Task: estimate the HSE06 result for a substitutional vanadium dopant in Ge-I (at the measured lattice, charge -1, spin 1, about Td symmetry, nucleus: Ge with 4 Ge at 2.44 to 2.45 Å, 4.02 Å from the atom with the most spin, mean of 12 alike) (remark: the isotropic part lacks core polarization).
Answer: isotropic ⁷³Ge hyperfine coupling a -2.56 MHz and axial ⁷³Ge hyperfine coupling b (A∥ = a + 2b) -0.06 MHz